We ran r²SCAN+U+rVV10 on Cl₆CuU in C2/m and found that its principal component of the electric field gradient at the copper site is 2.06 ×10²¹ V/m², its copper electric field gradient (EFG) asymmetry parameter is 0.29, its absolute value of the nuclear quadrupole coupling constant of copper is 11.0 MHz and its highest nuclear quadrupole resonance frequency of copper is 5.56 MHz.
When Br₉Cs₃Rh₂ in P6₃/mmc is calculated with r²SCAN+rVV10, the principal component of the electric field gradient at the rhodium site is -0.81 ×10²¹ V/m² and the rhodium electric field gradient (EFG) asymmetry parameter is 0.00.
When TbB6 in Pm-3m is calculated with r²SCAN, the principal component of the electric field gradient at the terbium site is 0.00 ×10²¹ V/m², the principal component of the electric field gradient at the boron site is -1.18 ×10²¹ V/m², the boron electric field gradient (EFG) asymmetry parameter is 0.00, the absolute value of the nuclear quadrupole coupling constant of boron is 1.16 MHz and the highest nuclear quadrupole resonance frequency of boron is 0.579 MHz.
When Mg₁₄VZr in Amm2 is calculated with r²SCAN, the principal component of the electric field gradient at the zirconium site is 2.80 ×10²¹ V/m², the zirconium electric field gradient (EFG) asymmetry parameter is 0.80, the absolute value of the nuclear quadrupole coupling constant of zirconium is 11.9 MHz, the highest nuclear quadrupole resonance frequency of zirconium is 3.25 MHz, the principal component of the electric field gradient at the vanadium site is -0.55 ×10²¹ V/m² and the vanadium electric field gradient (EFG) asymmetry parameter is 0.14.
When GeSn₃ in P4̄m2 is calculated with r²SCAN, the principal component of the electric field gradient at the germanium site is -0.42 ×10²¹ V/m², the germanium electric field gradient (EFG) asymmetry parameter is 0.00, the absolute value of the nuclear quadrupole coupling constant of germanium is 1.98 MHz and the highest nuclear quadrupole resonance frequency of germanium is 0.330 MHz.
When NiPd₃ in Pmm2 is calculated with r²SCAN, the principal component of the electric field gradient at the nickel site is 0.16 ×10²¹ V/m², the nickel electric field gradient (EFG) asymmetry parameter is 0.88, the absolute value of the nuclear quadrupole coupling constant of nickel is 0.613 MHz and the highest nuclear quadrupole resonance frequency of nickel is 0.343 MHz.
We ran r²SCAN+rVV10 on F₆GaY in C2/m and found that its principal component of the electric field gradient at the yttrium site is 13.0 ×10²¹ V/m², its yttrium electric field gradient (EFG) asymmetry parameter is 0.58, its principal component of the electric field gradient at the gallium site is 2.99 ×10²¹ V/m², its gallium electric field gradient (EFG) asymmetry parameter is 0.19, its absolute value of the nuclear quadrupole coupling constant of gallium is 12.4 MHz and its highest nuclear quadrupole resonance frequency of gallium is 6.21 MHz.
We ran r²SCAN on Co₄CuNiS₈ in F4̄3m and found that its principal component of the electric field gradient at the copper site is -0.14 ×10²¹ V/m², its copper electric field gradient (EFG) asymmetry parameter is 0.00, its absolute value of the nuclear quadrupole coupling constant of copper is 0.755 MHz, its highest nuclear quadrupole resonance frequency of copper is 0.378 MHz, its principal component of the electric field gradient at the nickel site is 0.93 ×10²¹ V/m² and its nickel electric field gradient (EFG) asymmetry parameter is 0.00.
We ran r²SCAN on Cu2Co3PdSe8 in R3m and found that its principal component of the electric field gradient at the cobalt site is -1.96 ×10²¹ V/m², its cobalt electric field gradient (EFG) asymmetry parameter is 0.50, its absolute value of the nuclear quadrupole coupling constant of cobalt is 19.9 MHz and its highest nuclear quadrupole resonance frequency of cobalt is 4.15 MHz.
We ran r²SCAN+rVV10 on La₃Sb₃Y₂ in P6₃/mcm and found that its principal component of the electric field gradient at the antimony site is -7.64 ×10²¹ V/m², its antimony electric field gradient (EFG) asymmetry parameter is 0.47, its absolute value of the nuclear quadrupole coupling constant of antimony is 100 MHz and its highest nuclear quadrupole resonance frequency of antimony is 28.9 MHz.
We ran r²SCAN on BaCuSi in P213 and found that its principal component of the electric field gradient at the barium site is -5.72 ×10²¹ V/m², its barium electric field gradient (EFG) asymmetry parameter is 0.00, its absolute value of the nuclear quadrupole coupling constant of barium is 32.7 MHz, its highest nuclear quadrupole resonance frequency of barium is 16.3 MHz, its principal component of the electric field gradient at the copper site is 6.17 ×10²¹ V/m² and its copper electric field gradient (EFG) asymmetry parameter is 0.00.
When ThNiCd in Cmcm is calculated with r²SCAN, the principal component of the electric field gradient at the thorium site is -12.3 ×10²¹ V/m², the thorium electric field gradient (EFG) asymmetry parameter is 0.97, the absolute value of the nuclear quadrupole coupling constant of thorium is 923 MHz, the highest nuclear quadrupole resonance frequency of thorium is 246 MHz, the principal component of the electric field gradient at the nickel site is 6.89 ×10²¹ V/m² and the nickel electric field gradient (EFG) asymmetry parameter is 0.35.
When MgGa3Al in Cmce is calculated with r²SCAN, the principal component of the electric field gradient at the magnesium site is -0.76 ×10²¹ V/m², the magnesium electric field gradient (EFG) asymmetry parameter is 0.05, the absolute value of the nuclear quadrupole coupling constant of magnesium is 3.65 MHz, the highest nuclear quadrupole resonance frequency of magnesium is 1.09 MHz, the principal component of the electric field gradient at the aluminum site is -2.05 ×10²¹ V/m² and the aluminum electric field gradient (EFG) asymmetry parameter is 0.06.
We ran r²SCAN on Ag₂CaF₈Ru in P2/m and found that its principal component of the electric field gradient at the ruthenium site is 16.5 ×10²¹ V/m², its ruthenium electric field gradient (EFG) asymmetry parameter is 0.20, its absolute value of the nuclear quadrupole coupling constant of ruthenium is 183 MHz and its highest nuclear quadrupole resonance frequency of ruthenium is 54.6 MHz.
When Mg₂PdPt₂Sc₂Zn in P4̄m2 is calculated with r²SCAN, the principal component of the electric field gradient at the zinc site is 0.18 ×10²¹ V/m², the zinc electric field gradient (EFG) asymmetry parameter is 0.00, the absolute value of the nuclear quadrupole coupling constant of zinc is 0.518 MHz and the highest nuclear quadrupole resonance frequency of zinc is 0.155 MHz.
When lanthanum mononitride in Pmmn is calculated with r²SCAN, the principal component of the electric field gradient at the lanthanum site is 0.98 ×10²¹ V/m², the lanthanum electric field gradient (EFG) asymmetry parameter is 0.12, the absolute value of the nuclear quadrupole coupling constant of lanthanum is 4.90 MHz, the highest nuclear quadrupole resonance frequency of lanthanum is 1.05 MHz, the principal component of the electric field gradient at the nitrogen site is 0.23 ×10²¹ V/m² and the nitrogen electric field gradient (EFG) asymmetry parameter is 0.33.
We ran r²SCAN+rVV10 on CdSb₄Se₇ in P3̄m1 and found that its principal component of the electric field gradient at the cadmium site is 0.104 ×10²¹ V/m² and its cadmium electric field gradient (EFG) asymmetry parameter is 0.00.
We ran r²SCAN on NbRu2Cu in P4/mmm and found that its principal component of the electric field gradient at the niobium site is -0.87 ×10²¹ V/m², its niobium electric field gradient (EFG) asymmetry parameter is 0.00, its absolute value of the nuclear quadrupole coupling constant of niobium is 6.72 MHz, its highest nuclear quadrupole resonance frequency of niobium is 1.12 MHz, its principal component of the electric field gradient at the ruthenium site is -4.72 ×10²¹ V/m² and its ruthenium electric field gradient (EFG) asymmetry parameter is 0.84.
When BMg₂Rh₄Zn₂ in I4/mmm is calculated with r²SCAN, the principal component of the electric field gradient at the zinc site is -1.76 ×10²¹ V/m², the zinc electric field gradient (EFG) asymmetry parameter is 0.00, the absolute value of the nuclear quadrupole coupling constant of zinc is 5.19 MHz, the highest nuclear quadrupole resonance frequency of zinc is 1.56 MHz, the principal component of the electric field gradient at the boron site is 1.73 ×10²¹ V/m² and the boron electric field gradient (EFG) asymmetry parameter is 0.00.
We ran r²SCAN on CoGaIO6 in P-31c and found that its principal component of the electric field gradient at the oxygen site is 13.6 ×10²¹ V/m², its oxygen electric field gradient (EFG) asymmetry parameter is 0.80, its absolute value of the nuclear quadrupole coupling constant of oxygen is 8.44 MHz and its highest nuclear quadrupole resonance frequency of oxygen is 2.31 MHz.
When Ca2Pt3Si5 in Ibam is calculated with r²SCAN, the principal component of the electric field gradient at the calcium site is 1.42 ×10²¹ V/m², the calcium electric field gradient (EFG) asymmetry parameter is 0.90, the absolute value of the nuclear quadrupole coupling constant of calcium is 1.40 MHz and the highest nuclear quadrupole resonance frequency of calcium is 0.275 MHz.
We ran r²SCAN on AlPd₈Se₂ in C2/m and found that its principal component of the electric field gradient at the aluminum site is 1.75 ×10²¹ V/m², its aluminum electric field gradient (EFG) asymmetry parameter is 0.44, its absolute value of the nuclear quadrupole coupling constant of aluminum is 6.21 MHz, its highest nuclear quadrupole resonance frequency of aluminum is 1.80 MHz, its principal component of the electric field gradient at the selenium site is 4.31 ×10²¹ V/m² and its selenium electric field gradient (EFG) asymmetry parameter is 0.62.
We ran r²SCAN on Ag₂NbS₆V₂ in P1̄ and found that its principal component of the electric field gradient at the silver site is 11.8 ×10²¹ V/m², its silver electric field gradient (EFG) asymmetry parameter is 0.99, its principal component of the electric field gradient at the niobium site is -4.23 ×10²¹ V/m², its niobium electric field gradient (EFG) asymmetry parameter is 0.27, its absolute value of the nuclear quadrupole coupling constant of niobium is 32.7 MHz and its highest nuclear quadrupole resonance frequency of niobium is 5.42 MHz.
We ran r²SCAN on NiPt₃Si₄Sr₂ in P4̄m2 and found that its principal component of the electric field gradient at the strontium site is 2.41 ×10²¹ V/m², its strontium electric field gradient (EFG) asymmetry parameter is 0.27, its absolute value of the nuclear quadrupole coupling constant of strontium is 17.8 MHz, its highest nuclear quadrupole resonance frequency of strontium is 2.95 MHz, its principal component of the electric field gradient at the nickel site is 0.41 ×10²¹ V/m² and its nickel electric field gradient (EFG) asymmetry parameter is 0.00.
We ran r²SCAN on YMgSe2 in R3m and found that its principal component of the electric field gradient at the yttrium site is -0.15 ×10²¹ V/m², its yttrium electric field gradient (EFG) asymmetry parameter is 0.00, its principal component of the electric field gradient at the magnesium site is -0.18 ×10²¹ V/m², its magnesium electric field gradient (EFG) asymmetry parameter is 0.00, its absolute value of the nuclear quadrupole coupling constant of magnesium is 0.851 MHz and its highest nuclear quadrupole resonance frequency of magnesium is 0.255 MHz.
We ran r²SCAN+rVV10 on GaHf4Se8 in R-3m and found that its principal component of the electric field gradient at the gallium site is -0.36 ×10²¹ V/m², its gallium electric field gradient (EFG) asymmetry parameter is 0.00, its absolute value of the nuclear quadrupole coupling constant of gallium is 1.47 MHz and its highest nuclear quadrupole resonance frequency of gallium is 0.736 MHz.
When caesium magnesium phosphate in P2₁/c is calculated with r²SCAN, the principal component of the electric field gradient at the cesium site is 2.08 ×10²¹ V/m², the cesium electric field gradient (EFG) asymmetry parameter is 0.41, the absolute value of the nuclear quadrupole coupling constant of cesium is 0.173 MHz, the highest nuclear quadrupole resonance frequency of cesium is 0.036 MHz, the principal component of the electric field gradient at the magnesium site is 0.41 ×10²¹ V/m² and the magnesium electric field gradient (EFG) asymmetry parameter is 0.27.
When Ba₃MgO₉Te₂ in P3̄m1 is calculated with r²SCAN, the principal component of the electric field gradient at the magnesium site is 0.17 ×10²¹ V/m², the magnesium electric field gradient (EFG) asymmetry parameter is 0.00, the absolute value of the nuclear quadrupole coupling constant of magnesium is 0.803 MHz, the highest nuclear quadrupole resonance frequency of magnesium is 0.241 MHz, the principal component of the electric field gradient at the tellurium site is -10.3 ×10²¹ V/m² and the tellurium electric field gradient (EFG) asymmetry parameter is 0.00.
We ran r²SCAN on As₂O₆Tl in P3̄1m and found that its principal component of the electric field gradient at the arsenic site is 2.97 ×10²¹ V/m², its arsenic electric field gradient (EFG) asymmetry parameter is 0.00, its absolute value of the nuclear quadrupole coupling constant of arsenic is 22.3 MHz and its highest nuclear quadrupole resonance frequency of arsenic is 11.2 MHz.
When AlC₂GaNb₄ in P6̄m2 is calculated with r²SCAN, the principal component of the electric field gradient at the gallium site is -13.5 ×10²¹ V/m², the gallium electric field gradient (EFG) asymmetry parameter is 0.00, the absolute value of the nuclear quadrupole coupling constant of gallium is 55.9 MHz, the highest nuclear quadrupole resonance frequency of gallium is 28.0 MHz, the principal component of the electric field gradient at the aluminum site is -4.16 ×10²¹ V/m² and the aluminum electric field gradient (EFG) asymmetry parameter is 0.00.
When GeSr₃Te₄ in Pmn2₁ is calculated with r²SCAN+rVV10, the principal component of the electric field gradient at the germanium site is 8.70 ×10²¹ V/m², the germanium electric field gradient (EFG) asymmetry parameter is 0.16, the absolute value of the nuclear quadrupole coupling constant of germanium is 41.2 MHz and the highest nuclear quadrupole resonance frequency of germanium is 6.86 MHz.
We ran r²SCAN on BFeNi in Pnma and found that its principal component of the electric field gradient at the boron site is 0.32 ×10²¹ V/m², its boron electric field gradient (EFG) asymmetry parameter is 0.72, its absolute value of the nuclear quadrupole coupling constant of boron is 0.316 MHz and its highest nuclear quadrupole resonance frequency of boron is 0.171 MHz.